Relaxed structures from a DFT study of these cases:
- atomic S on the W(100) surface; 1.2 S atoms/nm²
- subsurface interstitial S under the W(100) surface; 1.2 S atoms/nm²
- inward diffusion of S at the W(100) surface; 1.2 S atoms/nm²
- outward diffusion of S at the W(100) surface; 1.2 S atoms/nm²
- the transition state for diffusion of S into the W(100) surface; 1.2 S atoms/nm²

They can include metastable forms, forms that only their symmetry keeps from distorting, and reference structures, such as a clean host or a free molecule. Many lattices were held, and may come from another functional. Learned potentials proposed many of the starting structures, and made any amorphous part.

A slab (1 S and 56 W atoms), relaxed in rev-vdW-DF2 with the first 16 atoms held:
57
Lattice="8.9724 0 0 0 8.9724 0 0 0 23" pbc="T T F"
W 2.243 0 5.5
W 6.729 0 5.5
W 0 2.243 5.5
W 4.486 2.243 5.5
W 2.243 4.486 5.5
W 6.729 4.486 5.5
W 0 6.729 5.5
W 4.486 6.729 5.5
W 0 0 7.086
W 4.486 0 7.086
W 2.243 2.243 7.086
W 6.729 2.243 7.086
W 0 4.486 7.086
W 4.486 4.486 7.086
W 2.243 6.729 7.086
W 6.729 6.729 7.086
W 2.243 0.002 8.661
W 4.485 2.243 8.661
W 8.969 2.244 8.657
W 2.244 4.487 8.66
W 6.73 4.482 8.657
W 0.001 6.73 8.66
W 4.488 6.73 8.661
W 6.73 8.971 8.661
W 4.49 0.004 10.25
W 2.247 6.734 10.239
W 8.971 0.003 10.252
W 2.242 2.246 10.254
W 6.726 2.239 10.261
W 4.489 4.485 10.252
W 8.971 4.485 10.253
W 6.732 6.728 10.253
W 2.247 0.019 11.811
W 4.485 2.249 11.819
W 8.95 2.25 11.801
W 2.245 4.477 11.809
W 6.735 4.462 11.8
W 4.504 6.734 11.811
W 8.964 6.731 11.809
W 6.734 8.971 11.82
W 2.247 6.733 13.317
W 4.516 0.032 13.432
W 8.969 0.019 13.439
W 2.201 2.247 13.427
W 4.503 4.484 13.441
W 6.734 6.683 13.424
W 6.72 2.234 13.492
W 0.002 4.488 13.464
W 8.948 2.275 14.841
W 6.761 4.459 14.841
W 4.257 2.299 14.875
W 2.353 4.624 14.907
W 0.135 6.848 14.909
W 4.345 6.842 14.902
W 6.785 8.727 14.88
W 2.343 8.824 14.9
S 2.219 6.701 16.336

A slab (1 S and 56 W atoms), relaxed in rev-vdW-DF2 with the first 16 atoms held:
57
Lattice="8.9724 0 0 0 8.9724 0 0 0 23" pbc="T T F"
W 2.243 0 5.5
W 6.729 0 5.5
W 0 2.243 5.5
W 4.486 2.243 5.5
W 2.243 4.486 5.5
W 6.729 4.486 5.5
W 0 6.729 5.5
W 4.486 6.729 5.5
W 0 0 7.086
W 4.486 0 7.086
W 2.243 2.243 7.086
W 6.729 2.243 7.086
W 0 4.486 7.086
W 4.486 4.486 7.086
W 2.243 6.729 7.086
W 6.729 6.729 7.086
W 2.254 0 8.657
W 6.719 0 8.656
W 4.486 2.245 8.667
W 0 2.254 8.657
W 2.245 4.486 8.667
W 6.727 4.486 8.667
W 0 6.719 8.656
W 4.486 6.727 8.667
W 0 0 10.114
W 4.486 0 10.246
W 0 4.486 10.246
W 2.249 2.249 10.269
W 6.723 2.249 10.269
W 4.486 4.486 10.268
W 2.249 6.723 10.269
W 6.723 6.723 10.268
W 2.261 0 11.835
W 6.711 0 11.835
W 0 2.261 11.835
W 4.486 2.263 11.848
W 2.263 4.486 11.848
W 6.709 4.486 11.848
W 0 6.711 11.835
W 4.486 6.709 11.848
S 0 0 12.622
W 4.486 0 13.355
W -0.001 4.486 13.354
W 4.486 4.486 13.514
W 2.225 2.225 13.553
W 6.747 2.225 13.553
W 2.225 6.747 13.553
W 6.747 6.747 13.553
W 0 0 14.878
W 4.486 2.141 14.903
W 2.139 4.485 14.904
W 6.829 4.486 14.903
W 4.486 6.829 14.902
W 2.596 0 15.093
W 6.376 0 15.093
W 0 2.598 15.094
W 0 6.375 15.094

A slab (1 S and 56 W atoms), relaxed in rev-vdW-DF2 with the first 16 atoms held:
57
Lattice="8.9724 0 0 0 8.9724 0 0 0 23" pbc="T T F"
W 2.243 0 5.5
W 6.729 0 5.5
W 0 2.243 5.5
W 4.486 2.243 5.5
W 2.243 4.486 5.5
W 6.729 4.486 5.5
W 0 6.729 5.5
W 4.486 6.729 5.5
W 0 0 7.086
W 4.486 0 7.086
W 2.243 2.243 7.086
W 6.729 2.243 7.086
W 0 4.486 7.086
W 4.486 4.486 7.086
W 2.243 6.729 7.086
W 6.729 6.729 7.086
W 4.517 2.211 8.628
W 8.9 2.236 8.639
W 2.212 4.519 8.627
W 6.802 4.493 8.639
W 4.494 6.798 8.64
W 2.235 8.903 8.64
W 6.717 0.012 8.689
W 0.012 6.717 8.689
W 1.862 1.87 10.331
W 6.722 2.251 10.317
S 3.365 3.365 10.309
W 0.007 4.478 10.317
W 4.867 4.86 10.331
W 2.252 6.731 10.319
W 6.785 6.792 10.311
W 8.916 8.91 10.311
W 4.477 8.97 10.319
W 6.727 0.016 11.927
W 0.002 6.714 11.927
W 4.483 2.208 12.001
W 8.871 2.24 11.982
W 2.247 4.521 12.001
W 6.831 4.489 11.982
W 4.475 6.809 11.989
W 2.255 8.892 11.989
W 2.167 2.21 13.548
W 4.563 4.519 13.547
W 6.717 6.748 13.536
W 0.012 8.954 13.536
W 4.54 0.004 13.585
W 6.682 2.238 13.58
W 0.047 4.491 13.579
W 2.19 6.725 13.584
W 2.487 0 15.034
W 8.735 2.227 15.027
W 4.209 2.267 15.014
W 2.521 4.463 15.015
W 6.967 4.503 15.027
W 4.241 6.728 15.034
W 8.715 6.739 15.041
W 6.987 8.963 15.041

A slab (1 S and 56 W atoms), relaxed in rev-vdW-DF2 with the first 16 atoms held:
57
Lattice="8.9724 0 0 0 8.9724 0 0 0 23" pbc="T T F"
W 2.243 0 5.5
W 6.729 0 5.5
W 0 2.243 5.5
W 4.486 2.243 5.5
W 2.243 4.486 5.5
W 6.729 4.486 5.5
W 0 6.729 5.5
W 4.486 6.729 5.5
W 0 0 7.086
W 4.486 0 7.086
W 2.243 2.243 7.086
W 6.729 2.243 7.086
W 0 4.486 7.086
W 4.486 4.486 7.086
W 2.243 6.729 7.086
W 6.729 6.729 7.086
W 2.252 0.009 8.673
W 6.729 0.01 8.656
W 0 2.233 8.656
W 4.477 2.234 8.673
W 2.257 4.49 8.66
W 6.706 4.457 8.665
W 4.472 6.726 8.66
W 0.023 6.759 8.665
W 0.055 4.433 10.176
W 6.674 6.782 10.177
W 0.014 0.058 10.256
W 6.715 2.185 10.256
W 2.236 2.251 10.278
W 4.443 4.472 10.27
W 2.286 6.743 10.27
W 4.494 8.964 10.279
S 7.852 5.607 11.717
W 2.311 0.05 11.883
W 4.419 2.194 11.883
W 8.95 2.273 11.891
W 2.239 4.497 11.89
W 4.49 6.719 11.89
W 6.751 8.943 11.891
W 6.39 4.078 12.055
W 0.339 7.14 12.056
W 4.497 0.011 13.497
W 2.232 2.232 13.497
W 0.035 0.194 13.624
W 6.694 2.051 13.624
W 4.366 4.516 13.597
W 8.967 4.512 13.562
W 2.364 6.699 13.598
W 6.735 6.703 13.562
W 4.402 2.432 15.022
W 8.955 2.53 15.05
W 2.13 4.238 15.046
W 6.586 4.163 15.003
W 4.6 6.976 15.046
W 0.143 7.054 15.003
W 6.746 8.686 15.05
W 2.327 8.784 15.022

A slab (1 S and 56 W atoms), relaxed in rev-vdW-DF2 with the first 16 atoms held:
57
Lattice="8.9724 0 0 0 8.9724 0 0 0 23" pbc="T T F"
W 2.243 0 5.5
W 6.729 0 5.5
W 0 2.243 5.5
W 4.486 2.243 5.5
W 2.243 4.486 5.5
W 6.729 4.486 5.5
W 0 6.729 5.5
W 4.486 6.729 5.5
W 0 0 7.086
W 4.486 0 7.086
W 2.243 2.243 7.086
W 6.729 2.243 7.086
W 0 4.486 7.086
W 4.486 4.486 7.086
W 2.243 6.729 7.086
W 6.729 6.729 7.086
W 2.174 0.009 8.636
W 6.759 0.03 8.639
W 4.476 2.319 8.634
W 6.739 4.411 8.634
W 0.07 6.72 8.636
W 4.456 6.699 8.639
W 8.959 2.23 8.689
W 2.256 4.499 8.689
W 4.12 0.384 10.308
W 6.72 2.243 10.313
W 2.181 2.3 10.312
W 0.062 4.429 10.312
W 4.495 4.486 10.313
W 7.095 6.346 10.308
W 2.236 6.74 10.315
S 5.608 7.851 10.342
W 0.007 8.962 10.315
W 8.942 2.223 11.927
W 2.273 4.506 11.927
W 2.183 0.013 11.985
W 6.787 0.026 11.991
W 4.458 2.331 11.983
W 6.758 4.398 11.983
W 0.06 6.717 11.985
W 4.429 6.703 11.991
W 4.502 0.026 13.534
W 2.186 2.266 13.542
W 0.057 4.464 13.542
W 6.714 6.703 13.534
W 0.042 0 13.58
W 6.685 2.237 13.575
W 4.531 4.492 13.575
W 2.201 6.729 13.58
W 2.51 0.014 15.039
W 4.206 2.233 15.034
W 8.725 2.226 15.027
W 2.491 4.504 15.027
W 7.009 4.496 15.034
W 8.705 6.715 15.038
W 4.262 6.76 15.011
W 6.953 8.942 15.011

A slab (1 S and 56 W atoms), relaxed in rev-vdW-DF2 with the first 16 atoms held:
57
Lattice="8.9724 0 0 0 8.9724 0 0 0 23" pbc="T T F"
W 2.243 0 5.5
W 6.729 0 5.5
W 0 2.243 5.5
W 4.486 2.243 5.5
W 2.243 4.486 5.5
W 6.729 4.486 5.5
W 0 6.729 5.5
W 4.486 6.729 5.5
W 0 0 7.086
W 4.486 0 7.086
W 2.243 2.243 7.086
W 6.729 2.243 7.086
W 0 4.486 7.086
W 4.486 4.486 7.086
W 2.243 6.729 7.086
W 6.729 6.729 7.086
W 2.236 0 8.572
W 6.744 0 8.667
W 4.492 2.249 8.663
W 8.963 2.246 8.673
W 2.233 4.487 8.666
W 6.728 4.486 8.675
W 4.492 6.723 8.663
W 8.964 6.726 8.673
W 2.229 2.26 10.245
W 4.488 4.486 10.232
W 2.229 6.713 10.246
W 4.54 0 10.25
W 8.949 0 10.263
W 6.728 2.238 10.275
W 8.944 4.486 10.264
W 6.728 6.733 10.275
S 2.373 0.003 11.095
W 4.523 2.3 11.835
W 2.212 4.486 11.799
W 4.523 6.672 11.834
W 8.903 2.312 11.9
W 6.7 4.486 11.856
W 8.903 6.658 11.9
W 6.758 8.971 11.9
W 0.958 8.971 12.945
W 4.219 0 13.319
W 2.32 2.324 13.385
W 4.488 4.487 13.437
W 2.322 6.645 13.388
W 8.888 4.485 13.515
W 6.658 2.211 13.574
W 6.659 6.759 13.574
W 7.874 0 14.511
W 0.331 2.207 14.948
W 2.053 4.479 14.938
W 6.599 4.479 14.91
W 0.331 6.763 14.947
W 4.394 2.391 14.964
W 4.398 6.594 14.961
W 2.065 8.97 15.169
W 5.363 0.007 15.481

A slab (1 S and 56 W atoms), relaxed in rev-vdW-DF2 with the first 16 atoms held:
57
Lattice="8.9724 0 0 0 8.9724 0 0 0 23" pbc="T T F"
W 2.243 0 5.5
W 6.729 0 5.5
W 0 2.243 5.5
W 4.486 2.243 5.5
W 2.243 4.486 5.5
W 6.729 4.486 5.5
W 0 6.729 5.5
W 4.486 6.729 5.5
W 0 0 7.086
W 4.486 0 7.086
W 2.243 2.243 7.086
W 6.729 2.243 7.086
W 0 4.486 7.086
W 4.486 4.486 7.086
W 2.243 6.729 7.086
W 6.729 6.729 7.086
W 2.242 0.001 8.669
W 6.732 0.001 8.652
W 0.001 2.242 8.669
W 4.483 2.242 8.652
W 2.242 4.484 8.654
W 6.731 4.484 8.656
W 0.001 6.732 8.654
W 4.484 6.731 8.655
W 0.001 4.483 10.247
W 4.48 4.481 10.228
W 2.242 6.733 10.247
W 6.735 6.735 10.228
W 0.01 0.01 10.281
W 4.484 0.001 10.25
W 2.233 2.233 10.281
W 6.732 2.242 10.251
W 4.457 2.249 11.773
W 2.253 4.455 11.781
W 6.714 4.498 11.806
W 4.502 6.718 11.806
W 8.962 6.761 11.781
W 6.758 8.966 11.772
W 2.238 0.016 11.874
W 0.005 2.227 11.874
W 4.521 0.015 13.389
W 6.696 2.228 13.39
W 0.015 4.502 13.36
W 4.459 4.457 13.392
W 2.228 6.714 13.361
W 6.756 6.758 13.393
W 2.247 2.249 13.586
W 8.969 8.967 13.586
W 4.596 2.278 14.845
W 6.622 8.939 14.845
W 2.281 4.71 14.878
W 8.933 6.506 14.878
W 6.605 4.649 14.978
W 4.607 6.564 14.978
W 8.492 2.742 15.086
W 2.725 8.475 15.085
S 1.12 1.121 15.602

A slab (1 S and 56 W atoms), relaxed in rev-vdW-DF2 with the first 16 atoms held:
57
Lattice="8.9724 0 0 0 8.9724 0 0 0 23" pbc="T T F"
W 2.243 0 5.5
W 6.729 0 5.5
W 0 2.243 5.5
W 4.486 2.243 5.5
W 2.243 4.486 5.5
W 6.729 4.486 5.5
W 0 6.729 5.5
W 4.486 6.729 5.5
W 0 0 7.086
W 4.486 0 7.086
W 2.243 2.243 7.086
W 6.729 2.243 7.086
W 0 4.486 7.086
W 4.486 4.486 7.086
W 2.243 6.729 7.086
W 6.729 6.729 7.086
W 4.488 2.241 8.656
W 8.971 2.24 8.653
W 2.241 4.488 8.656
W 6.73 4.489 8.653
W 4.489 6.73 8.653
W 8.971 6.731 8.67
W 2.24 8.971 8.653
W 6.73 8.971 8.67
W 2.237 2.237 10.228
W 6.731 2.24 10.249
W 4.492 4.492 10.227
W 8.971 4.489 10.248
W 2.24 6.731 10.249
W 4.489 8.971 10.249
W 6.739 6.739 10.282
W 8.962 8.963 10.282
W 2.213 0.009 11.776
W 0.009 2.213 11.776
W 4.473 2.256 11.806
W 2.257 4.473 11.806
W 6.72 4.516 11.776
W 4.516 6.721 11.776
W 8.96 6.742 11.875
W 6.741 8.96 11.875
W 2.215 2.215 13.392
W 6.744 2.266 13.374
W 4.514 4.514 13.39
W 8.958 4.462 13.373
W 2.267 6.744 13.375
W 4.46 8.958 13.376
W 0.006 0.006 13.588
W 6.723 6.723 13.588
W 2.405 0.035 14.857
W 0.037 2.415 14.86
W 6.692 4.315 14.86
W 4.32 6.691 14.858
W 4.346 2.391 14.977
W 2.387 4.344 14.977
W 6.238 0.49 15.086
W 0.489 6.237 15.086
S 7.852 7.852 15.6

A slab (1 S and 56 W atoms), relaxed in rev-vdW-DF2 with the first 16 atoms held:
57
Lattice="8.9724 0 0 0 8.9724 0 0 0 23" pbc="T T F"
W 2.243 0 5.5
W 6.729 0 5.5
W 0 2.243 5.5
W 4.486 2.243 5.5
W 2.243 4.486 5.5
W 6.729 4.486 5.5
W 0 6.729 5.5
W 4.486 6.729 5.5
W 0 0 7.086
W 4.486 0 7.086
W 2.243 2.243 7.086
W 6.729 2.243 7.086
W 0 4.486 7.086
W 4.486 4.486 7.086
W 2.243 6.729 7.086
W 6.729 6.729 7.086
W 6.73 0.002 8.668
W 0.002 2.242 8.667
W 4.486 2.235 8.67
W 2.231 4.487 8.659
W 6.74 4.489 8.658
W 4.487 6.741 8.659
W 8.971 6.733 8.66
W 2.242 8.97 8.656
W 4.477 4.501 10.138
W 6.727 2.242 10.244
W 0.007 4.49 10.244
W 0.004 0.001 10.258
W 2.246 2.239 10.262
W 2.239 6.726 10.268
W 6.727 6.744 10.269
W 4.489 8.956 10.275
W 4.478 2.225 11.844
W -0.001 2.255 11.821
W 6.735 4.494 11.816
W 4.475 6.74 11.84
W 8.969 6.737 11.808
W 2.261 8.952 11.796
W 6.733 0.005 11.852
W 2.23 4.465 11.855
S 4.517 4.404 12.688
W 6.748 2.242 13.399
W 8.944 4.546 13.409
W 0.039 8.963 13.437
W 2.21 2.126 13.471
W 2.17 6.756 13.508
W 6.712 6.778 13.559
W 4.511 8.925 13.613
W 4.304 5.554 14.641
W 4.5 2.621 14.751
W 8.864 6.758 14.904
W 2.256 8.9 14.895
W 8.869 2.462 14.971
W 2.068 4.177 15.001
W 6.767 4.365 14.958
W 7.106 0.358 15.114
W 5.428 7.602 15.665

A slab (1 S and 56 W atoms), relaxed in rev-vdW-DF2 with the first 16 atoms held:
57
Lattice="8.9724 0 0 0 8.9724 0 0 0 23" pbc="T T F"
W 2.243 0 5.5
W 6.729 0 5.5
W 0 2.243 5.5
W 4.486 2.243 5.5
W 2.243 4.486 5.5
W 6.729 4.486 5.5
W 0 6.729 5.5
W 4.486 6.729 5.5
W 0 0 7.086
W 4.486 0 7.086
W 2.243 2.243 7.086
W 6.729 2.243 7.086
W 0 4.486 7.086
W 4.486 4.486 7.086
W 2.243 6.729 7.086
W 6.729 6.729 7.086
W 4.487 6.724 8.639
W 2.246 0.003 8.656
W 6.728 0.004 8.663
W 0 2.243 8.665
W 4.485 2.238 8.671
W 2.239 4.48 8.655
W 6.731 4.479 8.654
W 8.971 6.725 8.659
W 0 0.006 10.222
W 2.233 6.721 10.227
W 6.735 6.719 10.225
W 4.488 0.01 10.258
W 6.717 2.25 10.276
W 2.253 2.254 10.277
W 4.483 4.466 10.263
W 8.97 4.479 10.261
W 4.477 6.684 11.708
W 2.234 0.012 11.8
W 6.751 0.013 11.826
W 0.001 2.238 11.795
W 6.675 4.475 11.842
W 8.97 6.728 11.799
W 4.477 2.246 11.882
W 2.283 4.489 11.854
W 0.042 0.025 13.353
W 8.957 4.455 13.353
W 2.166 6.759 13.406
W 6.757 6.769 13.375
W 4.489 8.745 13.355
W 2.299 2.211 13.547
W 6.684 2.218 13.549
W 4.476 5.643 14.164
S 4.474 3.267 14.473
W 8.928 2.194 14.824
W 6.992 4.64 14.934
W 1.923 4.696 14.921
W 8.818 6.605 15.017
W 2.105 8.94 14.95
W 7.072 8.869 15.001
W 4.428 1.055 15.429
W 5.063 7.502 15.783
